DFT results

- gas-phase abstraction NbH3Cp2 + CH3 → NbH2Cp2 + CH4: transition-state theory with Eckart tunneling on ωB97M-V//ωB97X-D3(BJ) (remark: not checked against measurements) log₁₀ of the rate coefficient in cm³ molecule⁻¹ s⁻¹ at 100 °C in the high-pressure limit -13.6, log₁₀ of the rate coefficient in cm³ molecule⁻¹ s⁻¹ at 200 °C in the high-pressure limit -13.4, log₁₀ of the rate coefficient in cm³ molecule⁻¹ s⁻¹ at 300 °C in the high-pressure limit -13.2, log₁₀ of the rate coefficient in cm³ molecule⁻¹ s⁻¹ at 400 °C in the high-pressure limit -13.0
- the gas-phase ligand exchange TaF5 + BBr3 → TaBrF4 + BBr2F: transition-state theory with Eckart tunneling on r²SCAN-D4//ωB97X-D3(BJ) (remark: not checked against measurements; part of the path wasn't followed, so the barrier may be higher; overstated, as the saddle lies below the reactants) log₁₀ of the rate coefficient in cm³ molecule⁻¹ s⁻¹ at 100 °C in the high-pressure limit -14.3, log₁₀ of the rate coefficient in cm³ molecule⁻¹ s⁻¹ at 200 °C in the high-pressure limit -14.4, log₁₀ of the rate coefficient in cm³ molecule⁻¹ s⁻¹ at 300 °C in the high-pressure limit -14.5, log₁₀ of the rate coefficient in cm³ molecule⁻¹ s⁻¹ at 400 °C in the high-pressure limit -14.5
- gas-phase ligand exchange Rh(Me-amd)(CO)2 + SiH3N(CH3)2 → Rh(N(CH3)2)(CO)2 + SiH3N(C(CH3)(NCH3))(CH3), Me-amd: N,N'-dimethylacetamidinate: transition-state theory with Eckart tunneling on PBE0-D3(BJ)//ωB97X-D3(BJ) (remark: not checked against measurements; in ωB97M-V at 300 °C it's limited by the products' separation, so only an upper bound) log₁₀ of the rate coefficient in cm³ molecule⁻¹ s⁻¹ at 100 °C in the high-pressure limit -24.2, log₁₀ of the rate coefficient in cm³ molecule⁻¹ s⁻¹ at 200 °C in the high-pressure limit -21.0, log₁₀ of the rate coefficient in cm³ molecule⁻¹ s⁻¹ at 300 °C in the high-pressure limit -19.2, log₁₀ of the rate coefficient in cm³ molecule⁻¹ s⁻¹ at 400 °C in the high-pressure limit -18.5
- the gas-phase oxidative addition MoCl4 + Cl2 → MoCl6: transition-state theory with Eckart tunneling on PW6B95-D3(BJ)//ωB97X-D3(BJ) (remark: the same calculation in ωB97M-V missed its lab check on rates; needs a change of spin, so may be far slower; may be far slower at low pressure; a path in another spin may be far faster) log10(k_∞/cm³ molecule⁻¹ s⁻¹) at 100 °C on the triplet surface -23.0, log10(k_∞/cm³ molecule⁻¹ s⁻¹) at 200 °C on the triplet surface -20.9, log10(k_∞/cm³ molecule⁻¹ s⁻¹) at 300 °C on the triplet surface -19.6, log10(k_∞/cm³ molecule⁻¹ s⁻¹) at 400 °C on the triplet surface -18.6
- gas-phase oxidative addition of CH4 to Ir(Me-amd)(CO)2 to give IrH(Me-amd)(CH3)(CO)2, Me-amd: N,N'-dimethylacetamidinate: transition-state theory with Eckart tunneling on PW6B95-D3(BJ)//ωB97X-D3(BJ) (remark: the same calculation in ωB97M-V missed its lab check on rates; may be far slower at low pressure) log₁₀ of the rate coefficient in cm³ molecule⁻¹ s⁻¹ at 100 °C in the high-pressure limit -35.4, log₁₀ of the rate coefficient in cm³ molecule⁻¹ s⁻¹ at 200 °C in the high-pressure limit -30.6, log₁₀ of the rate coefficient in cm³ molecule⁻¹ s⁻¹ at 300 °C in the high-pressure limit -27.5, log₁₀ of the rate coefficient in cm³ molecule⁻¹ s⁻¹ at 400 °C in the high-pressure limit -25.2
- homogeneous gas-phase protolytic reaction between Ir(CH3O)2F4 and CH3OH producing Ir(CH3O)3F3 and HF: transition-state theory with Eckart tunneling on r²SCAN-D4//ωB97X-D3(BJ) (remark: the same calculation in ωB97M-V missed its lab check on rates; strong spin-orbit coupling is left out) log₁₀ of the rate coefficient in cm³ molecule⁻¹ s⁻¹ at 100 °C in the high-pressure limit -36.0, log₁₀ of the rate coefficient in cm³ molecule⁻¹ s⁻¹ at 200 °C in the high-pressure limit -31.2, log₁₀ of the rate coefficient in cm³ molecule⁻¹ s⁻¹ at 300 °C in the high-pressure limit -28.1, log₁₀ of the rate coefficient in cm³ molecule⁻¹ s⁻¹ at 400 °C in the high-pressure limit -25.9
- NbI5 + (CH3)2NNH2 → Nb(CH3N(CH3)NH)I4 + HI (protonolysis, gas phase): transition-state theory with Eckart tunneling on PBE0-D3(BJ)//ωB97X-D3(BJ) (remark: the same calculation in ωB97M-V missed its lab check on rates; part of the path wasn't followed, so the barrier may be higher; overstated, as the saddle lies below the reactants) log₁₀ of the rate coefficient in cm³ molecule⁻¹ s⁻¹ at 100 °C in the high-pressure limit -15.0, log₁₀ of the rate coefficient in cm³ molecule⁻¹ s⁻¹ at 200 °C in the high-pressure limit -15.2, log₁₀ of the rate coefficient in cm³ molecule⁻¹ s⁻¹ at 300 °C in the high-pressure limit -15.4, log₁₀ of the rate coefficient in cm³ molecule⁻¹ s⁻¹ at 400 °C in the high-pressure limit -15.5
- homogeneous gas-phase protolytic reaction between WOCl4 and CH3CH2OH producing WO(CH3CH2O)Cl3 and HCl: transition-state theory with Eckart tunneling on r²SCAN-D4//ωB97X-D3(BJ) (remark: the same calculation in ωB97M-V missed its lab check on rates; overstated, as the saddle lies below the reactants) log₁₀ of the rate coefficient in cm³ molecule⁻¹ s⁻¹ at 100 °C in the high-pressure limit -12.3, log₁₀ of the rate coefficient in cm³ molecule⁻¹ s⁻¹ at 200 °C in the high-pressure limit -12.8, log₁₀ of the rate coefficient in cm³ molecule⁻¹ s⁻¹ at 300 °C in the high-pressure limit -13.1, log₁₀ of the rate coefficient in cm³ molecule⁻¹ s⁻¹ at 400 °C in the high-pressure limit -13.3